DFT results

r²SCAN gives Al3Co2 (space group I4/mmm) an electronic DOS in a window of about ±0.2 eV centered on the Fermi energy of 0.268 states/eV per atom, a spin polarisation of the electronic states near the Fermi level of 55.08 % and a largest local spin magnetic moment μ_spin of 0.741 Bohr magnetons.